DFT results

HSE06 hybrid DFT gives Al_Zn with added H near the a-Al₂O₃/a-InGaZn₄O₇ interface (0.1 Å deep in a-InGaZn₄O₇, measured from interface 1) (remark: one site in one model; a metastable level; the passivant doesn't stay bonded at the defect; this method missed its lab check) a thermodynamic transition level ε(+1/0) relative to the valence band maximum of amorphous InGaZn₄O₇ of 1.27 eV.
RPBE on r²SCAN+rVV10 geometries predicts that an IrAl(001)/BaTiO₃(001)/IrAl(001) capacitor (P4mm film, Ir-terminated electrodes) under short-circuit boundary conditions (16 cation planes thick, ending in TiO2 below and BaO above, CsCl-type IrAl strained to fit the film, abrupt single-domain model, polarized away from the top interface) (remark: the same calculation in HSE06 missed its lab check; the electrode is strained by up to 6.2%; carriers spilled into the film in r2SCAN+rVV10, so barriers and fields reflect a pinned band edge, not the interface) has an electron Schottky barrier height with polarization pointing away from the interface of -0.22 eV, a conduction-band offset from the electrode Fermi level (P toward the interface) of -0.12 eV, a hole Schottky barrier height with polarization pointing away from the interface of 2.13 eV and a p-type SBH (polarization into the interface) of 2.03 eV.
optB88-vdW//rev-vdW-DF2 gives atomic O adsorbed on Mo(110) precovered with 1.7 PhEt per nm² (1.75 nm² cell, PhEt: ethylbenzene) (remark: the same calculation in rev-vdW-DF2 missed its lab check on clean surfaces; the search may have missed a lower arrangement of the layer) a formation energy ΔEf with respect to gaseous H₂O and H₂ of -1.97 eV.
transition-state theory on rev-vdW-DF2//r²SCAN+rVV10 (no better than guessing on published processes) gives the initial uptake of MoCl5 after the inhibitor aniline (100 Pa; a full layer wherever it stays) on clean Mo(110) vs. a-Si₃N₄, σ(NH₂) = 4.3 nm⁻², σ(NH) = 4.3 nm⁻² (precursor partial pressure 10 Pa) (remark: this method missed its lab check on sticking probabilities; first steps on ideal surfaces, not a film's selectivity; one patch of a glass that a learned potential made; the limits are for a further step that takes 1 s or no time; the slab has a lower form; this approach missed its lab check on selectivity; uptake on Si3N4 may be too high) a lower estimate of log10 of the relative uptake rate, Mo(110) vs. Si₃N₄, at T = 250 °C of -2.9, a lower estimate of log10 of the relative uptake rate, Mo(110) vs. Si₃N₄, at T = 550 °C of -3.2, an orders of magnitude by which uptake on Mo(110) is faster than on Si₃N₄ at 250 °C, upper limit of 0.0 and an orders of magnitude by which uptake on Mo(110) is faster than on Si₃N₄ at 550 °C, upper limit of -2.2.